Computed values

Within HSE06, O 1s in pseudowollastonite-type strontium metasilicate is found to have an E_B referred to the valence-band maximum (VBM) of 527.29 eV. Within HSE06, Y 3d5/2 in yttrium orthoscandate (#74) is found to have an E_B referred to the valence-band maximum (VBM) of 154.05 eV.